First-principles data

[r2SCAN meta-GGA] cubic Sm3InC (Pm-3m): bulk modulus = 74 GPa
[r2SCAN meta-GGA] hexagonal V4GaSnC2 (P-6m2): bulk modulus = 165 GPa
[r2SCAN+rVV10] orthorhombic ScGeSi (Cmcm): bulk modulus = 92 GPa
[r2SCAN meta-GGA] orthorhombic CaLa5Sn3 (Pnma): bulk modulus = 39 GPa